DFT results

* Mn₂O₅Sr₂ (space group Cmmm): r²SCAN+U distance to the next valence band of its spin 0.87 eV
* AgBaGdS₃ (space group Cmcm): r²SCAN+rVV10 distance to the next valence band of its spin 0.03 eV
* γ-MnSe: DFT (r2SCAN) distance to the next valence band of its spin 0.00 eV
* LiNbO3-type NiO₃Ti: r²SCAN+U distance to the next valence band of its spin 0.00 eV
* layered Li₂MnO₃ (space group C2/m): r²SCAN+U distance to the next valence band of its spin 0.00 eV
* CuO₈P₂Sb (space group P2₁/m): DFT (r2SCAN) distance to the next valence band of its spin 0.21 eV
* Nb₂O₁₂Sm₅ (space group C2/m): DFT (r2SCAN) distance to the next valence band of its spin 2.16 eV
* Ag₂O₇V₂ (space group C2/c): DFT (r2SCAN) distance to the next valence band of its spin 0.03 eV
* AgO₁₂Pu₃Rb₄ (space group Im-3m): DFT (r2SCAN) distance to the next valence band of its spin 0.19 eV
* FeK₃O₈P₂ (space group P-3m1): r²SCAN+U distance to the next valence band of its spin 0.00 eV
* K3CoCl5 (space group I4/mcm): r²SCAN+U+rVV10 distance to the next valence band of its spin 0.05 eV
* CrI₆Tl₄ (space group Cccm): r²SCAN+U+rVV10 distance to the next valence band of its spin 0.00 eV
* Cl₂CrH₁₂IN₄ (space group C2/m): r²SCAN+U+rVV10 distance to the next valence band of its spin 0.00 eV
* Ba₄Hf₃NpO₁₂ (space group Im-3m): DFT (r2SCAN) distance to the next valence band of its spin 0.00 eV
* CsCuHgF6 (space group Imma): DFT (r2SCAN) distance to the next valence band of its spin 0.46 eV
* CaMnP2O7 (space group P-1): r²SCAN+U distance to the next valence band of its spin 0.01 eV